Calculated properties

Within rev-vdW-DF2//r²SCAN+rVV10, the reaction O-H* + Ru(EtCp)2 → O-Ru(EtCp)* + EtCpH (Ru(EtCp)2 = bis(ethylcyclopentadienyl)ruthenium) at a full inhibitor layer of (dimethylamino)dimethyl(3,3,3-trifluoropropyl)silane (bound by SiMe2(C2H4CF3)(NMe2) + H* → SiC5H10F3* + C2H7N; 2.1 per nm²) on a-SiO$_2$ with a surface OH coverage of 4.1 per nm² (slab cell with a surface area of 1.45 nm²) (remark: not checked against measurements; an unconfirmed saddle; one patch of a glass that a learned potential made; the slab has a lower form) is found to have a TS energy relative to separated reactants of 2.19 eV and a reaction barrier from the adsorbed state of 2.87 eV.
Tris(methylcyclopentadienyl)yttrium adsorbed on a full inhibitor layer of aniline (bound by aniline → C6H6N* + ½ H2; 4.5 per nm²) on bare TiN(100) surface (1.78 nm² periodic slab, gas held at 10 Pa) was studied in transition-state theory on r²SCAN+rVV10 (remark: not checked against measurements; with estimated vibrations), where its log10 of the equilibrium fractional coverage by the intact molecule at 250 °C, ignoring reactions equals -9.9.
The reaction O-H* + Mo(C6H6)2 → O-Mo(C6H6)(C6H6·H)* on native oxide of Co metal (wurtzite CoO(0001) model, 5.7 bridging OH groups per nm²) (slab cell with a surface area of 1.40 nm²) was studied in HSE06-D3(BJ)//r²SCAN+rVV10 (remark: r2SCAN+rVV10 missed its lab check on barriers; a lower path may exist), where its reaction barrier from the adsorbed state equals 1.85 eV.
Within HSE06-D3(BJ)//r²SCAN+rVV10, a full inhibitor layer of benzoic acid (bound by PhCOOH + OH* → C7H5O2* + H2O) on a-HfO$_2$ with a surface OH coverage of 6.7 per nm² (1.19 nm² surface unit cell, packing density 5.0 molecules/nm²) (remark: r2SCAN+rVV10 missed its lab check on layers' densities and losses; one patch of a glass that a learned potential made) is found to have an average reaction energy per molecule of -0.71 eV.
Within transition-state theory on r²SCAN+rVV10, tetrakis(dimethylamido)hafnium adsorbed on a full inhibitor layer of 1,3-diisopropylimidazol-2-ylidene (bound by IiPr → C9H15N2* + ½ H2; 1.9 per nm²), less one molecule per cell, on clean (0001) facet of Ru (slab cell with a surface area of 1.57 nm²) (remark: not checked against measurements; it binds more strongly between the inhibitors; rates may be too high at low temperature; with estimated vibrations) is found to have an E$_a$(molecular desorption, 250 °C) in the Arrhenius rate law of 1.12 eV, a log10(A$_{des}$ / s⁻¹) for molecular desorption at 250 °C of 19.1, a lg(k$_{des}$/s⁻¹), molecular desorption, T = 150 °C of 5.8, a lg(k$_{des}$/s⁻¹), molecular desorption, T = 250 °C of 8.3 and a lg(k$_{des}$/s⁻¹), molecular desorption, T = 350 °C of 10.1.
Within transition-state theory on optB88-vdW//r²SCAN+rVV10, HfCl4 adsorbed on Si$_{0.5}$Ge$_{0.5}$(100) surface with each dimer's Si bearing OH and its Ge bearing H, on alternate sides of the dimer row (1.22 nm² periodic slab, gas held at 10 Pa) (remark: not checked against measurements; one random arrangement of the alloy) is found to have a log10 of the equilibrium fractional coverage by the intact molecule at 250 °C, ignoring reactions of -2.4.
Within transition-state theory on optB88-vdW//r²SCAN+rVV10, the reaction Ru(chd)(CO)3 → Ru(chd)(CO)2* + CO* (Ru(chd)(CO)3 = tricarbonyl(1,3-cyclohexadiene)ruthenium) at a full inhibitor layer of butanethiol (bound by BuSH → C4H9S* + ½ H2; 6.1 per nm²) on clean (111) facet of Cu (1.48 nm² periodic slab, gas held at 10 Pa) (remark: not checked against measurements; a surface atom is drawn up, over an unknown barrier; from a constrained structure, not a true saddle; the final products' energy is unknown; with estimated vibrations) is found to have a log10 of the net rate per site in s⁻¹ at 150 °C, ignoring competing reactions of -46.7, a log10 of the net rate per site in s⁻¹ at 250 °C, ignoring competing reactions of -38.1 and a log10 of the net rate per site in s⁻¹ at 350 °C, ignoring competing reactions of -32.2.
Within transition-state theory on rev-vdW-DF2//r²SCAN+rVV10, the reaction Hf(MeCp)2Me(OMe) → Hf(MeCp)2(OMe)* + Me* (Hf(MeCp)2Me(OMe) = methoxo(methyl)bis(methylcyclopentadienyl)hafnium) at a full inhibitor layer of butanethiol (bound by BuSH → C4H9S* + ½ H2; 6.1 per nm²) on clean (110) facet of W (1.48 nm² periodic slab, gas held at 10 Pa) (remark: not checked against measurements; from a constrained structure, not a true saddle; with estimated vibrations) is found to have a common logarithm of the forward reaction rate coefficient (per second, from the adsorbed state) at 250 °C of -64.5.
Within transition-state theory on ωB97M-V//r²SCAN+rVV10, the reaction N-[C6H12BO2]* + Hf(NMe2)4 → N-Hf(NMe2)3* + [C6H12BO2]NMe2 (Hf(NMe2)4 = tetrakis(dimethylamido)hafnium) at a full inhibitor layer of pinacolborane (bound by HBpin + H* → BC6H12O2* + H2; 1.7 per nm²), less one molecule per cell, on amorphous Si$_3$N$_4$ film surface with NH$_2$ and NH site densities of 4.3 and 4.3 nm⁻², respectively (1.16 nm² periodic slab, gas held at 10 Pa) (remark: not checked against measurements; crowded by its periodic images; its edge-sharing tetrahedra may be unusually reactive; one patch of a glass that a learned potential made; the slab has a lower form; with estimated vibrations) is found to have a log10 of the net rate per site in s⁻¹ at 150 °C, ignoring competing reactions of -18.5, a log10 of the net rate per site in s⁻¹ at 250 °C, ignoring competing reactions of -16.5 and a log10 of the net rate per site in s⁻¹ at 350 °C, ignoring competing reactions of -15.1.
Within transition-state theory on HSE06-D3(BJ)//r²SCAN+rVV10, the reaction O-H* + GaCl3 → O-GaCl2* + HCl on a-Al$_2$O$_3$ with a surface OH coverage of 7.2 per nm² (1.11 nm² periodic slab, gas held at 10 Pa) (remark: not checked against measurements; one patch of a glass that a learned potential made; other bonds change too; the slab has a lower form) is found to have an Arrhenius activation energy of the gaseous product's desorption step, 250 °C of 0.29 eV and a decadic logarithm of the rate constant for release of the gaseous product from the surface in s⁻¹ at 250 °C of 12.2.
The reaction Mo(NMe2)3* + H2 → MoH(NMe2)2* + HNMe2 (with further changes of bonds) on hydroxylated monoclinic ZrO2(-111), with 4.5 bridging OH per nm², carrying the product of O-H* + Mo(NMe2)4 → O-Mo(NMe2)3* + HNMe2 (slab cell with a surface area of 1.33 nm²) was studied in r²SCAN+rVV10 (remark: not checked against measurements; other bonds change too; the precursor's own reaction is doubtful), where its reaction energy including product desorption, relative to the separated reactants equals 0.82 eV.
The initial uptake of bis(ethylcyclopentadienyl)ruthenium with no inhibitor on bare NiSi(010), in the setting Pnma, whose b is the shortest axis versus methylated amorphous SiO2 (a model of SiOCH), with 2.8 Si-CH3 and 1.4 OH per nm² (precursor pressure of 10 Pa) was studied in transition-state theory on rev-vdW-DF2//r²SCAN+rVV10 (no better than guessing on published processes) (remark: this method missed its lab check on sticking probabilities; first steps on ideal surfaces, not a film's selectivity; one patch of a glass that a learned potential made; the limits are for a further step that takes 1 s or no time; the slab has a lower form; the slab may have a lower form; this approach missed its lab check on selectivity; uptake on NiSi(010) may be too high; uptake on SiOCH may be too high), where its lower-bound log₁₀ uptake-rate ratio, NiSi(010)/SiOCH, at 150 °C equals 19.1 and its upper estimate of the log10 relative uptake rate, NiSi (010) versus SiOCH, at 150 °C equals 22.0.